Simulation summary

Crystal; Theory; Formation energy referenced to the atom in crystalline Si [eV]; Reaction energy of the hop [eV]
Si hopping along Si⁴⁺-O-Si⁴⁺ in amorphous SiO2 with an oxygen vacancy (across 27: Si-O-Si 132°); PET-MAD (a learned potential); 2.28; -0.209